We ran DFT-HSE06 on Al on Si's site next to interstitial Na in α-quartz SiO2 in P3221 (charge -1, spin 1/2, about C1 symmetry, nucleus: O with 1 Si at 1.65 Å, 1 Al at 1.72 Å and 1 Na at 2.19 Å, 1.65 Å from the atom with the most spin) (remark: this charge is never the stable one) and found that its oxygen-17 hyperfine interaction tensor eigenvalue closest to zero is -23.1 MHz, its ¹⁷O principal hyperfine coupling constant (middle by magnitude) is -23.4 MHz, its ¹⁷O principal hyperfine coupling constant (largest in magnitude) is -33.4 MHz and its core-polarisation term of the isotropic ¹⁷O HFCC is 2.01 MHz.
When substitutional Fe on the Y site in cubic Y₂O₃ (charge +2, spin 3/2, on the Y site with 6 O at a mean 2.28 Å, about S6 symmetry, nucleus: O with 1 Fe at 1.94 Å and 3 Y at 2.39 to 2.42 Å, 1.94 Å from the atom with the most spin, mean of 6 alike) is calculated with DFT-HSE06, the oxygen-17 hyperfine interaction tensor eigenvalue closest to zero is 9.42 MHz, the ¹⁷O principal hyperfine coupling constant (middle by magnitude) is -11.2 MHz, the ¹⁷O principal hyperfine coupling constant (largest in magnitude) is -12.2 MHz and the core-polarisation term of the isotropic ¹⁷O HFCC is -2.33 MHz.
When Tc on Hf's site in monoclinic HfO2 in P21/c (charge 0, spin 3/2, about C1 symmetry, nucleus: O with 3 Hf at 2.07 to 2.13 Å, 2.71 Å from the atom with the most spin) is calculated with DFT-HSE06, the oxygen-17 hyperfine interaction tensor eigenvalue closest to zero is -4.91 MHz, the ¹⁷O principal hyperfine coupling constant (middle by magnitude) is -5.09 MHz, the ¹⁷O principal hyperfine coupling constant (largest in magnitude) is -11.3 MHz and the core-polarisation term of the isotropic ¹⁷O HFCC is 1.42 MHz.
We ran DFT-HSE06 on substitutional C on the O site paired with substitutional Ti on the Ga site in β-Ga₂O₃ (charge 0, spin 1/2, on the Ga site with 6 O at a mean 2.00 Å and the O site with 3 Ga at a mean 1.87 Å, about Cs symmetry, nucleus: O with 2 Ga at 1.85 to 2.00 Å and 1 Ti at 1.92 Å, 2.89 Å from the atom with the most spin, mean of 2 alike) (remark: this charge is never the stable one) and found that its oxygen-17 hyperfine interaction tensor eigenvalue closest to zero is 1.89 MHz, its ¹⁷O principal hyperfine coupling constant (middle by magnitude) is 2.10 MHz, its ¹⁷O principal hyperfine coupling constant (largest in magnitude) is -8.33 MHz and its core-polarisation term of the isotropic ¹⁷O HFCC is 2.47 MHz.